Calculated properties

We ran r²SCAN ΔSCF on r²SCAN+rVV10 geometries on a surface Zr atom (bonded to 6 O, and to I of the adsorbate; 1.8 Å below the adsorbate-free surface's top heavy atom; one of 2 alike) beside reacted SiH2I2 (split into SiH2 (on O and Zr), I (on Zr) and I (with no bond to the surface)) on (-111)-oriented monoclinic ZrO2 after surface hydroxylation (4.5 × 10¹⁴ OH/cm² in bridging sites) (0.75 nm⁻² coverage) (remark: its lab check passed, but had no case like this; other products may be lower; less sure for a transition metal in a compound) and found that its XPS chemical shift of Zr 3d5/2 from the substrate component is 0.17 eV, its initial-state contribution to the substrate-referenced zirconium 3d5/2 binding-energy shift is 0.23 eV and its final-state relaxation term in BE(Zr 3d5/2) − BE(substrate Zr 3d5/2) is -0.06 eV.

When pseudomorphic Nb on bare ZrN(100) is calculated with DFT-PBEsol (remark: the same calculation in r2SCAN+rVV10 missed its lab check on wetting; the program warned about an electronic state), the monolayer binding energy per adatom, relative to atoms in vacuum, for the first ML (> 0 if bound) is 6.53 eV.

We ran CCSD(T)//ωB97X-D3(BJ) on the gas-phase dissociation Si(OH)2(OMe)2 → Si(OH)2(OMe) + OCH3 (remark: not checked against measurements) and found that its bond cleavage energy at 0 K is 5.41 eV.

We ran r²SCAN+rVV10 on PH3 on a fluorinated β-Ga2O3(010) slab with 2.9 terminal and 8.7 bridging F per square nanometre (0.73 intact molecules per nm²) (remark: not checked against measurements; the surface is metastable, as it has a lower form; a bond of the surface opens) and found that its ΔE_ads (negative means binding) is -1.47 eV.

When MoCl4(ads) on Mo5Si3(110) with Si termination is calculated with detailed balance with unit sticking on optB88-vdW//rev-vdW-DF2 (remark: the same calculation in rev-vdW-DF2 missed its lab check on binding energies; a bond is so stretched that an adsorbate may be little more than its pieces; some starts fell apart, so it may be short-lived), the common logarithm of the desorption rate coefficient k_des in s⁻¹ at 200 °C is -17.5, the common logarithm of the desorption rate coefficient k_des in s⁻¹ at 300 °C is -11.2 and the common logarithm of the desorption rate coefficient k_des in s⁻¹ at 400 °C is -6.8.

We ran RPBE ΔSCF on r²SCAN+rVV10 geometries on a surface Ru atom (bonded to 9 Ru, and to Cl of the adsorbate; level with the adsorbate-free surface's top heavy atom; one of 5 alike) beside reacted Si(nPr)Cl3 (split into C3H7Cl2Si (on Ru) and Cl (on Ru)) on bare Ru(0001) slab (0.99 nm⁻² coverage) (remark: its lab check passed, but had no case like this; other products may be lower) and found that its Ru 3d5/2 BE (vs. EF, one-point calibration to experiment) is 279.75 eV and its XPS chemical shift of Ru 3d5/2 from the substrate component is -0.25 eV.

When an In atom (with a share of the trapped electrons; neighbours O at 2.10, 2.13 and 2.27 Å; nearest metal In at 2.98 Å; 2.0 Å from the defect) at an O vacancy holding one H (charge -1; as H on metal; the missing O was bonded to 4 In; nearest metals In at 1.9 Å, In at 2.0 Å, In at 2.3 Å, In at 2.3 Å and Ga at 3.5 Å) in amorphous 3:1:2 indium-gallium-zinc oxide is calculated with LAK ΔSCF on r²SCAN geometries (remark: not checked against measurements; a learned potential made the glass; metals trap two of the electrons, and in HSE06 such forms are almost never as stable as charge +1; without the cell's charged background, about 0.2 eV higher per unit of positive charge), the In 3d core-level binding energy shift relative to the In average in the defect-free film is -0.17 eV.

We ran LAK on r²SCAN geometries on an O atom (bonded to 2 Ga and 1 Zn; 3.08 Å from the defect) at an O vacancy holding one H (charge -1; as H on metal; the missing O was bonded to 2 In and 2 Zn; nearest metals In at 1.7 Å, Zn at 1.8 Å, In at 2.1 Å, Zn at 2.3 Å and Ga at 3.4 Å) in low-density amorphous InGaZnO4 (5.24 g/cm³) (remark: such values missed their lab check; a learned potential made the glass; it may ionize in a larger cell; metals trap two of the electrons, and in HSE06 such forms are almost never as stable as charge +1) and found that its C_Q (e²qQ/h) of ¹⁷O is 4.91 MHz.

We ran optB88-vdW//rev-vdW-DF2 on CH2C(CH2)NH(ads) on CoSi2(111) with Si termination (remark: the same calculation in rev-vdW-DF2 missed its lab check) and found that its energy of formation from CH4(g), NH3(g) and H2(g) is 2.48 eV.

When K_i in a-SiN:H ([H] = 20 at.%) (EF halfway between the valence and conduction band edges) is calculated with DFT (r2SCAN) (remark: not checked against measurements; the glass is a bond-switching model; the guest binds to a flaw of the glass in some cells), the minimum-energy charge state q is 1 e.

When the reaction HfCl4 → HfCl3* + Cl* at a full inhibitor layer of acetylacetone (enol) (bound by Hacac → C5H7O2* + H*; 2.6 per nm²) on clean C54-TiSi2(001) surface (A = 1.57 nm² per cell) is calculated with r²SCAN+rVV10 (remark: an unconfirmed saddle; other bonds change too; the inhibitors move aside, over an unknown barrier; the slab has a lower form), the dTS(Hf–Cl), reacting atoms is 2.67 Å, the dTS(Hf–Ti), reacting atoms is 3.30 Å and the dTS(Cl–Ti), reacting atoms is 2.62 Å.

When the gas-phase dissociation SnCl4(NHMe2) → SnCl3(NHMe2) + Cl is calculated with ωB97M-V//ωB97X-D3(BJ) (remark: not checked against measurements), the bond cleavage energy at 0 K is 3.39 eV.

When one HF molecule in amorphous SiO2 of low density is calculated with r²SCAN+rVV10 (remark: not checked against measurements; the glass is a bond-switching model; in some cells one of the path's saddles is unconfirmed, so the barrier may be too low, or a lower path may be missing), the gas permeation barrier, taken as the maximum insertion energy along the easiest path through the glass with respect to the free gas (median of 5 supercells) is -0.23 eV, the permeation barrier including zero-point energy, from the gas phase to the top of the easiest path through the glass (median over 5 cells) is -0.19 eV, the median diffusion activation energy ED (5 cells, maximum along the most favourable pathway through the glass, measured from the most stable site) is 0.31 eV and the ZPE-corrected Ea for diffusion (energy maximum on the lowest-barrier route through the amorphous solid, relative to the deepest site, median of 5 cells) is 0.26 eV.

When interstitial Mo in amorphous Ti47N33O20 (relaxation started from the biggest holes in the network, averaged over sites) is calculated with DFT (r2SCAN) (remark: a learned potential made the glass), the net Bader charge on Mo in the relaxed resting position is 0.84 e, the Bader atomic volume of Mo in the relaxed resting position is 15.7 Å3, the magnetic moment on Mo at its relaxed site is 0.0 μ_B and the distance from Mo to its nearest neighbor at rest is 2.06 Å.

When the gas-phase reaction ZrEt4 → ZrHEt3 + C2H4 is calculated with CCSD(T)//ωB97M-V (remark: not checked against measurements; the saddle lies below the separated products), the enthalpy of activation, ΔH‡, at T = 298 K for one step is 89.7 kJ/mol.

When the non-polar Pbcn phase of HfO2 with 6.25% of the cations replaced by Y and 1.56% of the O sites vacant for charge compensation (zero external stress, random alloy modelled by one Hf30Y2O63 SQS) is calculated with HSE06 on r²SCAN+rVV10 geometries (remark: not checked against measurements), the ΔE vs. Pca2_1 is 29.9 meV per formula unit.